DFT results

Task: estimate the rev-vdW-DF2 result for fluorine in-diffusion at Rh(100) (10.4 fluorine adatoms per square nanometer (6 per cell), all left on the surface but the most weakly bound, which moves from its best surface site to its best buried site no deeper than 2.15 Å) (remark: not checked against measurements; rough, as the saddle is mainly a motion of other atoms; the saddle leads to a state with another adatom moved).
Answer: ZPE-corrected barrier minus uncorrected barrier 0 eV and pre-exponential factor at 300 °C 2.2e+12 s⁻¹

Task: estimate the rev-vdW-DF2 result for inward F diffusion at the δ-Ni$_{2}$Si(100) surface with Ni termination (axes b < a < c, 1.9 F atoms/nm², from its most stable site on the surface to that up to 2.15 Å deep) (remark: not checked against measurements; rough, as the saddle is mainly a motion of other atoms; the saddle leads to a state with a displaced host atom).
Answer: ZPE-corrected barrier minus uncorrected barrier -0.01 eV and pre-exponential factor at 300 °C 1.2e+12 s⁻¹